Computed values

With HSE06, we obtain for Y2Ir6B (Fm-3m) (+2% biaxial strain in the (001) plane) a theoretical band-gap energy of 0.0 eV. With SG4, we obtain for MgHfZnCd (Pmmm) a theoretical band-gap energy of 0.0 eV. Calculations on In3B2As5 (Imm2) with B1WC yield a theoretical band-gap energy of 0.6 eV. Calculations on GeSiO3 (P2/c) (on the lattice of SnSiO3) with HSE06 yield a theoretical band-gap energy of 4.5 eV. With HSE12s+SOC, we obtain for C49 ZrSi2 a theoretical band-gap energy of 0.0 eV. Measurements on it find a band gap of 0 eV (metallic, no gap). With WC, we obtain for trirutile Li2TiF6 (external pressure of 6 GPa) a theoretical band-gap energy of 4.6 eV. Calculations on Hf5Mn4Cu (P4/mmm) (-1.2% [110] uniaxial strain) with PBEsol yield a theoretical band-gap energy of 0.0 eV. With HSE06, we obtain for LuNi5 (P6/mmm) (+3% [0001] uniaxial strain) a theoretical band-gap energy of 0.0 eV. With HSEsol, we obtain for C2H7NS (Cc) (external pressure of 4.5 GPa) a theoretical band-gap energy of 5.1 eV. Calculations on Co2Ga2Ge (P-3m1) ((0001) biaxial strain, ε = -1%) with r2SCAN yield a theoretical band-gap energy of 0.0 eV. Calculations on AuAg3 (Pmm2) with SCAN+rVV10 yield a theoretical band-gap energy of 0.0 eV. With HSE06, we obtain for Ga3Al5N7P (P3m1) a theoretical band-gap energy of 0.0 eV. With HSE06, we obtain for Cr4ZrSe8 (P-3m1) (ferromagnetic (10-10) sheets with alternating magnetization) a theoretical band-gap energy of 0.0 eV. With HSE12s, we obtain for TiCoNi2Ge2 (P4mm) a theoretical band-gap energy of 0.0 eV. With r2SCAN, we obtain for a nanosheet of ZrS2 (at the lattice parameters of SnS2) a theoretical band-gap energy of 1.5 eV. Calculations on In2Al5P3As4 (R3m) with HSE06 yield a theoretical band-gap energy of 1.5 eV. Calculations on SiN2 (Pa-3) (+2.4% uniaxial strain along [001]) with HSE06 yield a theoretical band-gap energy of 6.7 eV. With MN12-SX, we obtain for Pt3Al (Pm-3m) (+0.8% biaxial strain in the (110) plane) a theoretical band-gap energy of 0.0 eV. Calculations on Mg2Cd2ZnSe5 (R3m) with HSE06 yield a theoretical band-gap energy of 1.0 eV. With HSEsol, we obtain for NbRe2S3Se3 (P3m1) a theoretical band-gap energy of 0.0 eV. Calculations on AgAu3Sn (C2/c) with r2SCAN yield a theoretical band-gap energy of 0.0 eV. Calculations on Sr2NiI (P2_1/m) with vdW-DF2 yield a theoretical band-gap energy of 0.0 eV. With B1WC, we obtain for HgZn3SeTe3 (Amm2) a theoretical band-gap energy of 0.8 eV. Calculations on Pb2CdSn2S5 (R-3m) (+1% biaxial strain in the (0001) plane) with HSE06 yield a theoretical band-gap energy of 0.7 eV. Calculations on Zr2CoPtSi2 (C2/m) with HISS yield a theoretical band-gap energy of 0.0 eV. With PBEsol, we obtain for WAu4 (I4/m) a theoretical band-gap energy of 0.0 eV. Calculations on BaCuSb (P6_3/mmc) ((10-10) biaxial strain, ε = +0.5%) with LDA yield a theoretical band-gap energy of 0.0 eV. Calculations on Ni5In2 (Cccm) with HSE12s yield a theoretical band-gap energy of 0.0 eV. Calculations on Mg3Se2Te (P3m1) with r2SCAN yield a theoretical band-gap energy of 2.3 eV. Calculations on BeZnTe2 (Pm) with HSE06 yield a theoretical band-gap energy of 2.7 eV. Calculations on Li2MoO4 (Fd-3m) with HSE06 yield a theoretical band-gap energy of 5.6 eV. Calculations on C4H20Cl6Ir2O6 (P-1) ((001) biaxial strain, ε = -0.8%) with r2SCANh yield a theoretical band-gap energy of 3.4 eV.